First-principles data

r²SCAN gives RbSF5 (space group Pnma) a conduction-band effective mass of 1.50 m_e.
r2SCAN+rVV10 gives Tl2TmInBr6 (space group R3) an energy offset between the first and second valence bands of 0.93 eV.
r²SCAN gives Ba3InAlSi2 (space group Imm2) a G of 22.5 GPa, a Young's modulus E of 56.1 GPa, a Poisson's ratio ν of 0.24, a calculated density of 4.41 g/cc, an inverse volume compressibility of 36.4 GPa and a universal anisotropy index A^U of 0.57.
r²SCAN predicts that potassium magnesium vanadate (KMgVO4) (space group R-3) has an average partial charge on potassium by Bader partitioning of 0.87 e, an average partial charge on magnesium by Bader partitioning of 1.77 e, an average partial charge on vanadium by Bader partitioning of 2.26 e and an average partial charge on oxygen by Bader partitioning of -1.22 e.